| compound | method | remark | migration barrier of the pair of substitutional P and a vacancy on Cu sites [eV] | migration barrier of the P interstitial or interstitialcy [eV] |
|---|---|---|---|---|
| migration of P atoms through the bulk copper lattice | RPBE | the same calculation in r2SCAN missed its lab check | 0.51 | 0.55 |